Task: estimate the LC-ωPBE-D3(BJ)/SMD//B3LYP-D4 result for H3PO4-assisted hydrolysis of the Si–O bond in the SiO2 cluster model Si(OH)3-OSiF3 in aqueous solution (3 further explicit waters, etchant at 1 mol/L, associative path) (remark: this method missed its lab check).
Answer: Gibbs energy change ΔG for forming the prereaction complex from the separated reactants at 25 °C 9.7 kJ/mol, free energy of the Si–O bond-forming transition state TS1 relative to the isolated reactants at 25 °C 54.9 kJ/mol, free energy of intermediate 1 (adduct) at 25 °C with respect to the separated reactants 50.6 kJ/mol, Gibbs energy ΔG of the 2nd intermediate (addition complex) relative to the infinitely separated reactants at 25 °C 59.0 kJ/mol, G_rel of the 3rd TS (Si–O bond scission with H transfer, T = 25 °C, zero at isolated reactants) 80.5 kJ/mol and ΔG of the product complex vs. separated reactants (25 °C) 34.5 kJ/mol

Q: What does ωB97M-V/SMD//B3LYP-D4 with 12 explicit outer waters give for aqueous [Ga(C4H4O5)(H2O)3]⁺ (octahedral, singlet, ligand bound by 1 alcohol OH and 2 carboxyl O, protonated at coordinated alcohol O; ligand, in any protonation state: L-malate)?
A: The total IAO charge on the outer water molecules is 0.44 e.

Q: What does HSEsol give for Ga-site Na in β-gallium(III) oxide (in its lowest form at each charge) (remark: not checked against measurements)?
A: The lowest principal elastic dipole moment at charge -2 and E_F = E_v (positive sign: defect expands the lattice) is 9.6 eV, the median eigenvalue of P_ij for q = -2 and E_F = E_v (positive = lattice expansion) is 10.6 eV and the highest elastic dipole principal value for the defect with charge -2, Fermi level at the top of the valence band (expansion positive) is 12.1 eV.

Task: estimate the HSE result for a stack of SiO2 on Si0.75Ge0.25(110) strained to Si (interface 2) (remark: one small model of the interface; this method missed its lab check).
Answer: valence band offset, E_VBM(Si0.75Ge0.25) − E_VBM(a-SiO2) 3.87 eV and CBO, CBM of a-SiO2 minus CBM of Si0.75Ge0.25 2.71 eV

Q: What does harmonic transition-state theory on RPBE//rev-vdW-DF2 give for the ligand-dissociation step Rh(cyclo[CH2CH2CHCHCH2CHCHCH])* ⟶ Rh* + cyclo[CH2CH2CHCHCH2CHCHCH]* at the Rh(211) surface (remark: the barrier may be too low, as DFT didn't follow the whole path; DFT didn't follow the whole path)?
A: The log10 of the forward rate constant in s⁻¹ at 200 °C is 4.1, the log10 of the forward rate constant in s⁻¹ at 300 °C is 5.7, the log10 of the forward rate constant in s⁻¹ at 400 °C is 6.8 and the log10 of the reverse reaction rate per site in s⁻¹ at unit coverages and 300 °C is 6.9.

Q: What does PBE0-D3(BJ) give for the gas-phase reaction Ti(NMe2)3(OMe) → TiH(NMe2)3 + HCHO (remark: not checked against measurements; the saddle lies below the separated products)?
A: The enthalpy of activation at 298 K (one step) is 243.0 kJ/mol and the ΔS‡ (298 K, 1 bar), one step is -29 J/(mol K).

Q: What does r2SCAN+rVV10 give for bis(ethylcyclopentadienyl)ruthenium adsorbed on a full inhibitor layer of acetic acid (bound by AcOH + OH* → C2H3O2* + H2O; 5.4 per nm²), less one molecule per cell, on amorphous Al2O3 with 7.2 OH/nm² (1.11 nm² cell) (remark: one patch of a glass that a learned potential made; the reference layer relaxed to a lower form; the slab has a lower form)?
A: The closest Ru···H contact, Ru of the molecule to H of an inhibitor is 2.86 Å, the z-position of the precursor Ru relative to the top heavy atom of the undisturbed layer is 0.7 Å and the net Bader charge of the adsorbed molecule is 0.04 e.

Task: estimate the HSE result for Ga-site Ni in alpha-gallium(III) nitride (charge 0, spin 3/2, about C3v symmetry, nucleus: Ga with 4 N at 1.94 to 1.96 Å, 3.17 Å from the atom with the most spin, mean of 3 alike, the higher in isotropic coupling's size of 2 such) (remark: the isotropic part lacks core polarization).
Answer: isotropic hf interaction constant a of ⁶⁹Ga -3.98 MHz and axial hyperfine coupling constant b of ⁶⁹Ga (with A∥ = a + 2b) 1.00 MHz

Q: What does rev-vdW-DF2 give for the reaction 1/2 Mo3Si(s) + MoOCl4(g) → 2 MoCl2(s) + 1/2 SiO2(s) + 1/2 Mo(s) (remark: this method missed its lab check, putting depositions too far uphill)?
A: The ZPE-uncorrected reaction energy (electronic energies only) is -3.54 eV, the ΔG_rxn (200 °C, each gas at 1 bar) is -2.34 eV, the ΔG_rxn (300 °C, each gas at 1 bar) is -2.11 eV and the ΔG_rxn (400 °C, each gas at 1 bar) is -1.88 eV.

Q: What does r2SCAN+rVV10 give for an unsupported 10-cation-layer slab model of the rutile (P42/mnm) TiO2 (001) surface (bare) (remark: not checked against measurements)?
A: The specific surface energy (mean of both faces) is 1.67 J/m² and the magnitude of the vacuum-level step across the film is 0.01 eV.

Task: estimate the r²SCAN result for a Ga atom (bonded to 5 O; 2.51 Å from the defect) at an O vacancy holding one H (charge +1; as H on metal; the missing O was bonded to 1 In, 1 Ga and 1 Zn; nearest metals Zn at 1.7 Å, In at 2.1 Å, Ga at 2.5 Å, Ga at 3.0 Å and Zn at 3.6 Å) in non-crystalline In–Ga–Zn oxide with [In]:[Ga]:[Zn] = 2:1:1 (remark: such values missed their lab check; a learned potential made the glass; includes a lasting rearrangement of the glass).
Answer: C_Q (e²qQ/h) of ⁷¹Ga 11.6 MHz and asymmetry parameter η of the electric field gradient tensor 0.87

Task: estimate the r2SCAN-D4//ωB97X-D3(BJ) result for the reaction BCl2(NH3)(g) → BCl(NH3)(g) + Cl(g) (remark: not checked against measurements).
Answer: bond cleavage energy at 0 K 4.65 eV

Task: estimate the r2SCAN+rVV10 result for the tetragonal (P42/nmc) phase of ZrO2 doped with Pb on 6.25% of cation sites, with 3.12% of the O sites vacant for charge compensation (stress-free, one quasi-random Zr30Pb2O62 cell).
Answer: ECN of Pb 6.0, mean bond length around Pb 2.449 Å, ECN of Zr 6.6, mean bond length around Zr 2.150 Å, ECN of O 3.4 and mean bond length around O 2.159 Å

Q: What does r2SCAN+rVV10 give for tetragonal (P42/nmc) ZrO2 with Cr on 12.5% of the cation sites and compensating vacancies on 3.12% of the O sites (stress-free, one quasi-random Zr28Cr4O62 cell) (remark: not checked against measurements; the tetragonal cell is distorted, and is tetragonal only on average)?
A: The shortest pseudocubic lattice parameter is 5.057 Å, the median of the three pseudocubic lattice parameters is 5.095 Å and the largest pseudocubic lattice parameter is 5.130 Å.

Task: estimate the PBEsol + Landauer transport result for the fcc-Cu(111)/C11b-MoSi2(110) interface (listed from the bottom up, matched at 3:1 surface cells, strained by up to 1.7%, close-packed rows parallel) (remark: the same calculation in r2SCAN missed its lab check on sharp joins of pure metals; an idealized interface; sensitive to the cell, as the crystal has few channels).
Answer: RA product 13.5 fΩ m², average probability that an electron coming from the lower Cu is reflected 95.0 %, mean backscattering probability for electrons from the upper MoSi2 54.9 % and Landauer–Büttiker conductance per unit area 0.05533 ×10¹⁵ S/m²

Q: What does PBEsol + Boltzmann transport with a constant mean free path give for La2 Sn1 Zn5 (No. 63) (r2SCAN structure, axes a < c < b) (remark: the same calculation in r2SCAN missed its lab check; the mean Hall coefficient's sign depends on the scattering that is assumed; so anisotropic that a polycrystal's value can lie far from the mean)?
A: The 295 K ordinary Hall coeff. (low field, B along a, − for electrons, + for holes) is -3.82 ×10⁻¹⁰ m³/C, the initial slope dρ_H/dB of the ordinary Hall resistivity for B ∥ b at 295 K (negative if electron-like) is 0.753 ×10⁻¹⁰ m³/C, the normal Hall coefficient at 295 K in a weak magnetic field parallel to c (negative for n-type conduction) is -1.20 ×10⁻¹⁰ m³/C and the ordinary ⟨R_H⟩ (295 K, B → 0, orientation average) is -1.42 ×10⁻¹⁰ m³/C.

Q: What does rev-vdW-DF2 give for CH2CNH(ads) → CH2CN(ads) + H(ads) on NiSi(111) with mixed Ni/Si termination (remark: this method missed its lab check; the surface itself rearranges)?
A: The activation energy (E_a) relative to the adsorbed reactant state is 1.39 eV and the TS energy vs. gas-phase reactant is -1.27 eV.

Q: What does transition-state theory on rev-vdW-DF2//r2SCAN+rVV10 give for the reaction Hf(MeCp)2Me(OMe) → Hf(MeCp)2(OMe)* + Me* (Hf(MeCp)2Me(OMe) = methoxo(methyl)bis(methylcyclopentadienyl)hafnium) on pristine Mo(110) (1.12 nm² cell, gas at 10 Pa) (remark: this method missed its lab check on sticking probabilities; with estimated vibrations)?
A: The log k_b (base 10, backward reaction, s⁻¹) at 250 °C is -4.0 and the log10 of the reactive sticking coefficient at 250 °C is 0.0.

Task: estimate the r2SCAN+rVV10 result for fluorine-covered rutile SnO2(110) carrying 4.7 terminally bound and 4.7 bridge-bonded F per nm², onto which 6.2 HF per nm² have been adsorbed (1.29 nm² cell) (remark: a rebuilt layer, which a real surface needn't reach; sensitive to the slab's thickness).
Answer: back-bond scission count per cell 10

Task: estimate the PBE0-D3(BJ)/SMD//B3LYP-D4 result for the Ga-N bond-breaking step in wet etching of GaN (modeled by the GaCl2(H2O)-NH2 cluster) by liquid water (3 further explicit waters, in pure water, hydrolysis) (remark: this method missed its lab check; the change with temperature is unreliable; the metal has fewer neighbors than in many solids, so may react far more easily than its film; the metal may hold too few waters; ωB97M-V's barriers on metals are below measured ones).
Answer: log10(k_Eyring/s⁻¹) per bond at 80 °C in pure water 4.2 and log10(k_Eyring/s⁻¹) per bond at 160 °C in pure water 4.5

Task: estimate the r2SCAN-D4//ωB97X-D3(BJ) result for the gas-phase dissociative ionization e⁻ + CH2Br2 → CHBr2⁺ + H + 2 e⁻.
Answer: 0 K thermochemical threshold energy 12.00 eV

Task: estimate the RPBE//rev-vdW-DF2 result for the reaction N2H4* → 2 NH2* on Ir(111) precovered with 1.9 (MeCp) per nm² (1.61 nm² cell).
Answer: activation energy (E_a) relative to the adsorbed reactant state 0.48 eV and reverse E_a relative to isolated adsorbed products 1.30 eV

Q: What does transition-state theory on optB88-vdW//r2SCAN+rVV10 give for the reaction Ru(tmm)(CO)3 → Ru(CO)3* + tmm* (Ru(tmm)(CO)3 = tricarbonyl(trimethylenemethane)ruthenium) on disordered RuO2 layer on Ru(0001), with 3.8 OH per nm² (a model of ruthenium's native oxide) (1.57 nm² cell, gas at 10 Pa) (remark: r2SCAN+rVV10 missed its lab check on sticking probabilities; includes a change of the surface's moments; its electronic state is in doubt; one patch of a glass that a learned potential made; the adsorbed molecule has a nearly broken bond; with estimated vibrations)?
A: The log10 of the forward rate constant from the adsorbed state (s⁻¹) at 250 °C is -0.8.

Task: estimate the r²SCAN result for substitutional N on the O site in amorphous In-Ga-O (In:Ga = 1:5) (at an O site originally bonded to Ga at 1.83 Å, Ga at 1.95 Å, Ga at 1.95 Å) (remark: a learned potential made the glass; not checked against measurements, and a related check on crystals missed; the RPA puts such levels lower in energy; one site in one model).
Answer: (+/-) defect level below the bottom of the conduction band 0.55 eV

Q: What does GGA-PBEsol give for SrRh2As2 (I4/mmm) (r2SCAN structure)?
A: The resistivity–mean free path product for transport along a, constant-λ approximation is 14.5 ×10⁻¹⁶ Ω m², the c-axis ρ₀λ figure of merit in the constant-mean-free-path approximation is 15.3 ×10⁻¹⁶ Ω m² and the product of bulk resistivity and electron mean free path ρ_0λ (constant λ, conductivity averaged over directions) is 14.7 ×10⁻¹⁶ Ω m².

Task: estimate the r2SCAN+rVV10//rev-vdW-DF2 result for the reaction SiH3F* → SiH2F* + H* on Ni-terminated δ-Ni2Si(100) (axes b < a < c) (remark: not checked against measurements).
Answer: ΔE_r (each adsorbed species calculated separately) -0.48 eV

Q: What does ωB97M-V//ωB97X-D3(BJ) give for the gas-phase dissociation Mo(PhEt)(CO) → Mo(PhEt) + CO (PhEt: ethylbenzene) (remark: not checked against measurements; far from the other functionals)?
A: The bond cleavage energy at 0 K is 1.85 eV.

Q: What does ωB97M-V//ωB97X-D3(BJ) give for the reactant complex of the gas-phase oxidative addition Ru(Me-amd)2(CO) + H2O → RuH(Me-amd)2(OH)(CO) (singlet; Me-amd: N,N'-dimethylacetamidinate) (remark: not checked against measurements)?
A: The enthalpy relative to the separated reactants at 298 K is -81.2 kJ/mol.

Q: What does harmonic transition-state theory on optB88-vdW//rev-vdW-DF2 give for the reaction AlH(iPr-amd)* → Al(iPr-amd)* + H* on Al/Co-terminated CoAl(110) (iPr-amd: N,N'-diisopropylacetamidinate) (remark: the same calculation in rev-vdW-DF2 missed its lab check on barriers; the program warned about an electronic state)?
A: The log10 of the forward rate constant in s⁻¹ at 200 °C is 13.0, the log10 of the forward rate constant in s⁻¹ at 300 °C is 13.1, the log10 of the forward rate constant in s⁻¹ at 400 °C is 13.1 and the log10 of the reverse reaction rate per site in s⁻¹ at unit coverages and 300 °C is 12.5.

Q: What does r2SCAN+rVV10 give for a substrate-free HfO2 film 5 cation layers thick, cut parallel to the (111) plane of the cubic Fm-3m crystal (in-plane lattice relaxed, with areas as cut, bare, held to its symmetry) (remark: not checked against measurements; keeps its phase only while its symmetry is held)?
A: The mean Bader charge of the cations in cation layer 1, counted inward from the surface and averaged over the two faces is 2.68 e, the mean Bader charge of the cations in cation layer 2, counted inward from the surface and averaged over the two faces is 2.69 e and the mean Bader charge of the cations in cation layer 3, counted inward from the surface and averaged over the two faces is 2.70 e.

Q: What does rev-vdW-DF2 give for the band of the Si-H stretch of SiH bonded to three Si (one mode per cell) at the reacting site before the step Si-H* + BCl3 → Si-BCl2* + HCl on (2×1)-reconstructed Si(100) surface with each dimer atom capped by a single H (1.2 nm² cell) (remark: not checked against measurements)?
A: The IR intensity per cell from the dynamic dipole normal to the surface is 17 km/mol.

Task: estimate the RPBE//PBE0-D3(BJ) result for the gas-phase reaction CH2ICHO → CH2CHO + I.
Answer: enthalpy change for the reaction at 298 K 168.6 kJ/mol